Aniline adsorbed on α-cristobalite SiO2(101) with 4.9 single silanols per nm² (1.63 nm² cell) was studied in r2SCAN+rVV10 (remark: not checked against measurements), where its adsorption energy of the intact molecule, negative when bound equals -0.85 eV.
Bis(tert-butylimido)bis(dimethylamido)molybdenum adsorbed on a full inhibitor layer of butylphosphonic acid (bound by BuPO3H2 → PC4H10O3* + ½ H2; 5.4 per nm²) on bare W(110) surface (simulation cell cross-section 1.48 nm²) was studied in optB88-vdW//r2SCAN+rVV10 (remark: not checked against measurements; the reference layer relaxed to a lower form), where its adsorption energy of the intact molecule, negative when bound equals -0.98 eV.
Within HSE06-D3(BJ)//r2SCAN+rVV10, tricarbonyl(trimethylenemethane)ruthenium adsorbed on a full inhibitor layer of 3-hexyne (bound by hexyne + H* → C6H11*; 2.8 per nm²) on Cu2O(100) with a bridging OH density of 5.6 nm⁻², as a model of the native oxide on Cu (simulation cell cross-section 1.43 nm²) (remark: not checked against measurements) is found to have an adsorption energy of the intact molecule, negative when bound of -0.49 eV.
Within r2SCAN+rVV10, diethyl sulfide adsorbed on bare Mo(110) surface (simulation cell cross-section 1.12 nm²) is found to have an adsorption energy of the intact molecule, negative when bound of -2.35 eV.
Within optB88-vdW//r2SCAN+rVV10, aniline adsorbed on amorphous TiO2 with 4.1 OH/nm² (simulation cell cross-section 1.46 nm²) (remark: not checked against measurements; one patch of a glass that a learned potential made) is found to have an adsorption energy of the intact molecule, negative when bound of -1.36 eV.
Methoxo(methyl)bis(methylcyclopentadienyl)hafnium adsorbed on a full inhibitor layer of acetic acid (bound by AcOH → C2H3O2* + ½ H2; 7.6 per nm²), less one molecule per cell, on bare Ru(0001) surface (simulation cell cross-section 1.57 nm²) was studied in r2SCAN+rVV10 (remark: not checked against measurements), where its adsorption energy of the intact molecule, negative when bound equals -0.62 eV.
Within r2SCAN+rVV10, (cyclopentadienyl)tris(dimethylamido)hafnium adsorbed on a full inhibitor layer of butyl(dimethylamino)dimethylsilane (bound by SiMe2(nBu)(NMe2) + H* → SiC6H15* + C2H7N; 2.5 per nm²), less one molecule per cell, on amorphous HfO2 with 6.7 OH/nm² (simulation cell cross-section 1.19 nm²) (remark: not checked against measurements; one patch of a glass that a learned potential made) is found to have an adsorption energy of the intact molecule, negative when bound of -0.96 eV.
H2 adsorbed on amorphous Si3N4 with 4.3 NH2 and 4.3 NH per nm², carrying the product of N-H* + Mo(NtBu)2(NMe2)2 → N-Mo(NtBu)2(NMe2)* + HNMe2 (2.33 nm² cell) was studied in HSE06-D3(BJ)//r2SCAN+rVV10 (remark: not checked against measurements; one patch of a glass that a learned potential made; the slab has a lower form), where its adsorption energy of the intact molecule, negative when bound equals -0.11 eV.
Within r2SCAN+rVV10, H2 adsorbed on a full inhibitor layer of 3-hexyne (bound by hexyne → C6H9* + ½ H2; 2.8 per nm²) on pristine (100) surface of TiN (simulation cell cross-section 1.78 nm²) (remark: this method missed its lab check on layers' densities and losses) is found to have an adsorption energy of the intact molecule, negative when bound of -0.22 eV.
(tert-butyl)(dimethylamino)dimethylsilane adsorbed on bare Cu(111) surface (simulation cell cross-section 0.88 nm²) was studied in r2SCAN+rVV10, where its adsorption energy of the intact molecule, negative when bound equals -0.89 eV.
Within HSE06-D3(BJ)//r2SCAN+rVV10, N,N-dimethylaniline adsorbed on amorphous Al2O3 with 7.2 OH/nm² (simulation cell cross-section 1.11 nm²) (remark: not checked against measurements; one patch of a glass that a learned potential made; the slab has a lower form) is found to have an adsorption energy of the intact molecule, negative when bound of -1.43 eV.